Simulation summary

crystal  symmetry  system  functional  result
GeSi11  C222  As substituting for Ge, 1 in 4  r2SCAN+rVV10  calculated largest eigenvalue gap in the neighborhood of the Fermi level 0.685 eV; calculated gap between the highest occupied and lowest unoccupied levels 0.000 eV
delafossite copper indium oxide  -  substitutional P impurity at the O site (P_O), 1 in 14  r²SCAN  substitution energy E_sub 4.8 eV